the transition state for diffusion of S into the ferromagnetic Co(0001) surface (2.1 S atoms/nm² coverage, between the energetically preferred surface site and the preferred site 2.15 to 4.3 Å below the surface) was studied in rev-vdW-DF2 (remark: the saddle leads to a state with a displaced host atom), where its vibrational frequency of S in the fixed host (lower of two modes across the path) equals 193 cm⁻¹ and its vibrational frequency of S in the fixed host (higher of two modes across the path) equals 384 cm⁻¹.